1. tetragonal AlInTiHf (P4mm), neutral Ti-on-Hf antisite ($\mathrm{Ti_{Hf}}$), supercell size: 32 atoms: DFT-r2SCAN avg. 1NN radial relaxation around the defect (+ outward, − inward) -0.030 Å, maximum host-atom displacement 0.043 Å
2. monoclinic SnAgYTe$_3$ (P2$_1$/m), neutral vacancy on the Te sublattice ($\mathrm{V_{Te}}$) (next to 2 Sn and 3 Y), supercell size: 24 atoms: DFT-r2SCAN avg. 1NN radial relaxation around the defect (+ outward, − inward) -0.238 Å, maximum host-atom displacement 1.022 Å
3. monoclinic Cu$_5$Co$_6$Ru (Pm), neutral vacancy on the Cu sublattice ($\mathrm{V_{Cu}}$) (next to 5 Co and 7 Cu), supercell size: 48 atoms: DFT-r2SCAN avg. 1NN radial relaxation around the defect (+ outward, − inward) -0.030 Å, maximum host-atom displacement 0.048 Å
4. monoclinic ScYLi$_2$Se$_4$ (P2/m), neutral Li-on-Y antisite ($\mathrm{Li_{Y}}$), supercell size: 32 atoms: DFT-r2SCAN avg. 1NN radial relaxation around the defect (+ outward, − inward) -0.028 Å, maximum host-atom displacement 0.179 Å
5. MgLaRh4 (F-43m), neutral La vacancy, 24-atom cell: DFT-r2SCAN avg. 1NN radial relaxation around the defect (+ outward, − inward) -0.216 Å, maximum host-atom displacement 0.979 Å
6. GaAl6P3As4 (P-1), neutral Ga-on-As antisite (next to 4 Al and 2 Ga), 28-atom cell: DFT-r2SCAN avg. 1NN radial relaxation around the defect (+ outward, − inward) 0.145 Å, maximum host-atom displacement 0.276 Å
7. monoclinic SnCu$_2$S$_2$Se (Cm), neutral Sn-on-Se antisite ($\mathrm{Sn_{Se}}$), supercell size: 36 atoms: DFT-r2SCAN avg. 1NN radial relaxation around the defect (+ outward, − inward) 0.111 Å, maximum host-atom displacement 0.348 Å
8. orthorhombic Zn$_2$Au$_2$Ti (Cmcm), neutral Ti-on-Au antisite ($\mathrm{Ti_{Au}}$) (next to 2 Au, 2 Ti and 8 Zn), supercell size: 30 atoms: DFT-r2SCAN avg. 1NN radial relaxation around the defect (+ outward, − inward) 0.005 Å, maximum host-atom displacement 0.278 Å
9. tetragonal Al$_{12}$Mo$_2$NbTi (I4/mmm), neutral Nb-on-Al antisite ($\mathrm{Nb_{Al}}$) (next to 8 Al and 4 Mo), supercell size: 32 atoms: DFT-r2SCAN avg. 1NN radial relaxation around the defect (+ outward, − inward) 0.032 Å, maximum host-atom displacement 0.088 Å
10. tetragonal Zn$_4$Au$_3$RhLa$_2$ (P$\bar{4}$m2), neutral Zn-on-Au antisite ($\mathrm{Zn_{Au}}$) (4-fold site), supercell size: 30 atoms: DFT-r2SCAN avg. 1NN radial relaxation around the defect (+ outward, − inward) -0.055 Å, maximum host-atom displacement 0.249 Å
11. hexagonal CuSc$_4$C$_2$Sb (P$\bar{6}$m2), neutral vacancy on the C sublattice ($\mathrm{V_{C}}$), supercell size: 32 atoms: DFT-r2SCAN avg. 1NN radial relaxation around the defect (+ outward, − inward) 0.091 Å, maximum host-atom displacement 0.429 Å
12. orthorhombic Al$_5$GaP$_3$As$_3$ (Pmm2), neutral vacancy on the P sublattice ($\mathrm{V_{P}}$) (site 2 of 3), supercell size: 24 atoms: DFT-PBEsol avg. 1NN radial relaxation around the defect (+ outward, − inward) -0.116 Å, maximum host-atom displacement 0.738 Å
13. tetragonal Ni$_5$Pd$_2$Fe (I4/mmm), neutral vacancy on the Fe sublattice ($\mathrm{V_{Fe}}$), supercell size: 32 atoms: DFT-r2SCAN avg. 1NN radial relaxation around the defect (+ outward, − inward) -0.039 Å, maximum host-atom displacement 0.071 Å
14. Mg2Rh3In (Cmmm), neutral Mg-on-Rh antisite (next to 2 In and 6 Mg), 54-atom cell: DFT-r2SCAN avg. 1NN radial relaxation around the defect (+ outward, − inward) 0.129 Å, maximum host-atom displacement 0.150 Å
15. tetragonal GaIr$_2$Sr$_2$Si (P4mm), neutral vacancy on the Ir sublattice ($\mathrm{V_{Ir}}$), supercell size: 24 atoms: DFT-r2SCAN avg. 1NN radial relaxation around the defect (+ outward, − inward) -0.208 Å, maximum host-atom displacement 0.301 Å
16. orthorhombic Ga$_4$CaSrO$_8$ (Imm2), neutral Sr-on-Ga antisite ($\mathrm{Sr_{Ga}}$), supercell size: 28 atoms: DFT-HSE06 avg. 1NN radial relaxation around the defect (+ outward, − inward) 0.311 Å, maximum host-atom displacement 0.685 Å